Calculated properties

According to PBEsol, a chromium dopant on a copper site in stannite-type Cu$_2$HgSe$_4$Sn (1/8 substitution) (remark: doubtful: the moment doesn't fit the electron count, so bands are partly filled on this k-mesh) has a net spin moment of the cell of 4.593 μB and a largest spin moment on one atom of 3.533 μB. According to r2SCAN, H substituting for O (site 2 of 5) in coesite (SiO2) (C2/c) (1 in 16) has a net spin moment of the cell of 1 μB and a largest spin moment on one atom of 0.105 μB.